Simulation summary

Calculations on Zn substituting for Al at the Σ3 (112)[1-10] symmetric tilt grain boundary in CsCl-type NiAl (4.98 solute atoms per nm²) with r2SCAN yield a closest Zn-Ni approach of 2.44 Å, a closest Zn-Al approach of 2.54 Å, a Bader charge q$_{B}$ of the Zn impurity of -0.01 e and an additional expansion perpendicular to the boundary plane vs. the clean boundary of -0.03 Å.